r2SCAN+rVV10 predicts that an M-phase (P21/c) HfO₂ (111) film with 5 layers of metal ions and vacuum on both sides (bare slab subjected to a biaxial strain of -3%) (remark: not checked against measurements; the k-mesh can miss a band edge) has an ionisation energy (mean of both faces) of 7.37 eV, an electron affinity (mean of both faces) of 2.44 eV and a calculated band gap (counting any surface states) of 4.93 eV.